1. GeMoRu (space group P-6m2): MACE-MPA-0 (machine-learned potential) ΔH<sub>f</sub> -0.16 eV/atom
2. Sr2ZnPBi (space group Cmc21), at 2 GPa: DFT-r2SCAN lattice constant a 4.396 angstrom, b 16.16 angstrom, c-axis length 7.863 angstrom, density ρ 5.717 g cm⁻³, mean nearest-neighbor separation 2.769 angstrom, d<sub>min</sub>(Bi–first shell) 2.943 angstrom
3. Ir<sub>2</sub>Te<sub>2</sub>Y<sub>7</sub> (space group Imm2), +1.5% biaxial strain in the (010) plane, other dimensions held: DFT-r2SCAN calculated energy band gap 0.00 eV
4. Al<sub>6</sub>Ni<sub>5</sub> (space group Immm), -1% biaxial strain in the (001) plane: vdW-DF-cx density of states N(E) averaged over approximately E<sub>F</sub> ± 0.4 eV 0.400 states/eV per atom
5. C<sub>6</sub>H<sub>8</sub>N<sub>3</sub>O<sub>5</sub>Re (space group P-1), at 4 GPa: r2SCAN+D3(BJ) lattice constant a 4.737 angstrom, b 8.814 angstrom, c-axis length 9.864 angstrom, density ρ 3.261 g cm⁻³, mean nearest-neighbor separation 1.225 angstrom, d<sub>min</sub>(Re–first shell) 1.714 angstrom
6. La2Mo2C3 (space group C2/m): GAM ΔH<sub>f</sub> 0.33 eV/atom
7. O<sub>4</sub>Rb<sub>3</sub>Re (space group Imm2): MACE-MPA-0+D3(BJ) (machine-learned potential) cell volume per atom 22.2 A^3/atom
8. Nb8Mn (space group I4/mmm): MACE-MPA-0 (machine-learned potential) cell volume per atom 17.4 A^3/atom